First-principles data

Within r²SCAN, H at an interstitial site in amorphous In-Mg oxide (In:Mg = 5:1 at. ratio) (remark: a learned potential made the glass; not checked against measurements; the RPA puts such levels lower in energy) is found to have a σ[ε(+1/-1)] across samples (lowest-energy site for each q, only the hydride for q = -1) of 0.11 eV.